First-principles data

r2SCAN+rVV10 with HSE06 band edges gives orthorhombic CaNb₂O₄(010)/tetragonal SrS₂(100) a VBO (CaNb₂O₄ − SrS₂) of 0.996 eV and a CBO (CaNb₂O₄ − SrS₂) of 0.713 eV.